DFT results

HSE06-D3(BJ)//r2SCAN+rVV10 run on MnCl2(10-14), reaction Mn* + 2 Cl* + 2 HNMe2(g) → Mn vacancy + Mn(NMe2)2(g) + 2 HCl(g) at a top Mn atom (originally bonded to 5 Cl), 1.58 nm² cell (remark: r2SCAN+rVV10 missed its lab check on which materials etch) finished: overall energy of reaction per atom etched = 5.86 eV